Simulation summary

surface-hydroxylated m-ZrO2(-111) (4.5 OH_br/nm²), surface Zr atom (bonded to 6 O, and to F of the adsorbate; 1.4 Å below the adsorbate-free surface's top heavy atom; one of 2 alike) beside reacted F2 (split into 2 × F (on Zr)), coverage 0.75 per nm² | PBEsol ΔSCF on r²SCAN+rVV10 geometries (remark: its lab check passed, but had no case like this; other products may be lower; less sure for a transition metal in a compound) | core-level Zr 3d5/2 binding-energy shift (relative to the substrate's own line) 0.20 eV
α-cristobalite SiO2(101) with 4.9 single silanols per nm², Zr atom (in C12H34N4Zr; bonded to 4 N, and to O of the surface) of reacted Zr(NEtMe)4 (turned into C12H34N4Zr (with H2 from the slab, on O)), coverage 0.61 per nm² | HSE06 ΔSCF on r²SCAN+rVV10 geometries (remark: not checked against measurements; other products may be lower; less sure for a transition metal in a compound) | core-level Zr 3d5/2 binding-energy shift (relative to Zr bonded to 4 N in gaseous Zr(NEtMe)4) 1.77 eV